When ClInSeSn (space group Pmn2<sub>1</sub>) is calculated with optB86b-vdW, the formation energy is -0.72 eV/atom. We ran r2SCAN+rVV10 on lutetium oxyiodide (space group P4/nmm) and found that its formation energy is -2.95 eV/atom. We ran r²SCAN on Ti5Ru6Sb3 (space group R3m) and found that its formation energy is -0.68 eV/atom. We ran r²SCAN on lithium hexafluorogallate (space group Cm) and found that its formation energy is -3.06 eV/atom. We ran r²SCAN on YInO3 (space group P63cm) and found that its formation energy is -2.86 eV/atom. We ran r²SCAN on MgPtAl2 (space group Cmcm) and found that its formation energy is -0.77 eV/atom. We ran r²SCAN on Tl2Sr(SeO4)2 (space group R-3m) and found that its formation energy is -1.35 eV/atom. When AsNb<sub>3</sub>O<sub>16</sub>Y<sub>4</sub> (space group P-4) is calculated with r2SCAN+rVV10, the formation energy is -3.31 eV/atom. We ran r2SCAN+D4 on Nb3SeI7 (space group P3m1) and found that its formation energy is -0.75 eV/atom. When Lu2Cu2SeS3 (space group P3m1) is calculated with r²SCAN, the formation energy is -1.50 eV/atom. We ran PBEsol on TlScOF2 (space group P4/mmm) and found that its formation energy is -2.85 eV/atom. We ran r²SCAN on CuNi<sub>3</sub>Si<sub>4</sub>Ta<sub>4</sub> (space group Pm) and found that its formation energy is -0.64 eV/atom.